First-principles data

| compound | system | theory | remark | molecular adsorption energy, E(surface + molecule) − E(surface) − E(molecule) [eV] |
|---|---|---|---|---|
| amorphous Si₃N₄ with surface densities of 4.3 NH₂ and 4.3 NH per nm² | (cyclopentadienyl)tris(dimethylamido)hafnium adsorbed on a full inhibitor layer of trichloro(propyl)silane (bound by Si(nPr)Cl3 + H* → SiC3H7Cl2* + HCl; 2.6 per nm²), less one molecule per cell,, 1.16 nm² supercell | r²SCAN+rVV10 | not checked against measurements; one patch of a glass that a learned potential made; the slab has a lower form | -0.72 |